First-principles data

According to r2SCAN+rVV10, one H2O molecule in densified non-crystalline SiO$_{2}$ (at one cell's lowest site, centred 2.65 Å from the nearest atom of the undisturbed glass, closest contact H to O 1.98 Å, at rest) (remark: the glass is a bond-switching model) has a maximum guest harmonic frequency in the frozen-host approximation of 3800 cm-1, a 2nd largest harmonic wavenumber of the guest species with the host immobilized of 3680 cm-1, a 3rd highest guest harmonic frequency in the frozen-host approximation of 1580 cm-1, a 4th highest harmonic eigenfrequency of the guest with the glass immobilised of 650 cm-1, a 5th highest harmonic eigenfrequency of the guest with the glass immobilised of 520 cm-1 and a 6th highest harmonic eigenfrequency of the guest with the glass immobilised of 270 cm-1.
At the r2SCAN+rVV10 level, one H2O molecule in amorphous Si$_{4}$O$_{5}$N$_{2}$ network (at one cell's lowest site, centred 2.3 Å from the nearest atom of the undisturbed glass, closest contact H to O 1.82 Å, at rest) (remark: a learned potential made the glass; for the intact gas, which may also react with the glass) shows a 7th highest harmonic eigenfrequency of the guest with the glass immobilised of 290 cm-1, a 8th highest harmonic eigenfrequency of the guest with the glass immobilised of 270 cm-1 and a 9th highest harmonic eigenfrequency of the guest with the glass immobilised of 190 cm-1.
According to r2SCAN+rVV10, one NH3 molecule in amorphous SiO$_{2}$ (OH/Si = 1/6, modeled as Si$_{36}$O$_{75}$H$_{6}$) (at one cell's bottleneck, in a ring of 11 Si and 11 O atoms, centred 2.04 Å from the nearest atom of the undisturbed glass, closest contact H to O 2.18 Å, at the transition state) (remark: the glass is a bond-switching model; one of the path's saddles is unconfirmed, so the barrier may be too low; a lower path may be missing) has a maximum guest harmonic frequency in the frozen-host approximation of 3550 cm-1, a 2nd largest harmonic wavenumber of the guest species with the host immobilized of 3530 cm-1, a 3rd highest guest harmonic frequency in the frozen-host approximation of 3430 cm-1, a 4th highest harmonic eigenfrequency of the guest with the glass immobilised of 1660 cm-1, a 5th highest harmonic eigenfrequency of the guest with the glass immobilised of 1630 cm-1 and a 6th highest harmonic eigenfrequency of the guest with the glass immobilised of 1120 cm-1.
At the r2SCAN+rVV10 level, one CO2 molecule in hydrogenated amorphous silicon carbide (a-SiC:H, 42 at.% H, Si$_{40}$C$_{44}$H$_{60}$ cell) (at one cell's lowest site, centred 1.94 Å from the nearest atom of the undisturbed glass, closest contact C to H 2.09 Å, at rest) (remark: the glass is a bond-switching model; for the intact gas, which may also react with the glass) shows a 7th highest harmonic eigenfrequency of the guest with the glass immobilised of 170 cm-1, a 8th highest harmonic eigenfrequency of the guest with the glass immobilised of 140 cm-1 and a 9th highest harmonic eigenfrequency of the guest with the glass immobilised of 90 cm-1.
According to r2SCAN+rVV10, one N2 molecule in amorphous Si$_{2}$N$_{2}$O network (at one cell's lowest site, centred 2.38 Å from the nearest atom of the undisturbed glass, closest contact N to O 2.51 Å, at rest) (remark: a learned potential made the glass; for the intact gas, which may also react with the glass) has a maximum guest harmonic frequency in the frozen-host approximation of 2460 cm-1, a 2nd largest harmonic wavenumber of the guest species with the host immobilized of 320 cm-1, a 3rd highest guest harmonic frequency in the frozen-host approximation of 290 cm-1, a 4th highest harmonic eigenfrequency of the guest with the glass immobilised of 210 cm-1, a 5th highest harmonic eigenfrequency of the guest with the glass immobilised of 180 cm-1 and a 6th highest harmonic eigenfrequency of the guest with the glass immobilised of 70 cm-1.
According to r2SCAN+rVV10, one H2O molecule in amorphous phosphosilicate with a 1:8 phosphorus-to-silicon atom ratio (represented by Si$_{32}$P$_{4}$O$_{74}$) (at one cell's lowest site, centred 2.42 Å from the nearest atom of the undisturbed glass, closest contact H to O 1.67 Å, at rest) (remark: the glass is a bond-switching model) has a maximum guest harmonic frequency in the frozen-host approximation of 3820 cm-1, a 2nd largest harmonic wavenumber of the guest species with the host immobilized of 3450 cm-1, a 3rd highest guest harmonic frequency in the frozen-host approximation of 1610 cm-1, a 4th highest harmonic eigenfrequency of the guest with the glass immobilised of 700 cm-1, a 5th highest harmonic eigenfrequency of the guest with the glass immobilised of 460 cm-1 and a 6th highest harmonic eigenfrequency of the guest with the glass immobilised of 400 cm-1.
According to r2SCAN+rVV10, one H2O molecule in amorphous InGaZnO$_{4}$ network (at one cell's lowest site, centred 2.09 Å from the nearest atom of the undisturbed glass, closest contact H to O 1.45 Å, at rest) (remark: a learned potential made the glass; for the intact gas, which may also react with the glass) has a maximum guest harmonic frequency in the frozen-host approximation of 2790 cm-1, a 2nd largest harmonic wavenumber of the guest species with the host immobilized of 2660 cm-1, a 3rd highest guest harmonic frequency in the frozen-host approximation of 1670 cm-1, a 4th highest harmonic eigenfrequency of the guest with the glass immobilised of 1010 cm-1, a 5th highest harmonic eigenfrequency of the guest with the glass immobilised of 970 cm-1 and a 6th highest harmonic eigenfrequency of the guest with the glass immobilised of 890 cm-1.
At the r2SCAN+rVV10 level, one N2 molecule in amorphous SiBCN with 8% H (modelled as Si28B24N54C8H10) (at one cell's lowest site, centred 3.06 Å from the nearest atom of the undisturbed glass, closest contact N to H 2.64 Å, at rest) (remark: the glass is a bond-switching model; for the intact gas, which may also react with the glass) shows a maximum guest harmonic frequency in the frozen-host approximation of 2490 cm-1, a 2nd largest harmonic wavenumber of the guest species with the host immobilized of 90 cm-1, a 3rd highest guest harmonic frequency in the frozen-host approximation of 70 cm-1, a 4th highest harmonic eigenfrequency of the guest with the glass immobilised of 50 cm-1 and a 5th highest harmonic eigenfrequency of the guest with the glass immobilised of 40 cm-1.